## bare TiN(100) slab, reaction MoCl5 → MoCl4* + Cl* at a full inhibitor layer of thiophene (bound by thiophene → C4H3S* + ½ H2; 3.9 per nm²), less one molecule per cell,, 1.78 nm² cell, gas at 10 Pa
transition-state theory on r2SCAN+rVV10 results
remark: not checked against measurements; its electronic state is in doubt; with estimated vibrations
log10 of the forward rate per site in s⁻¹ at 400 °C, ignoring the reverse reaction: 4.1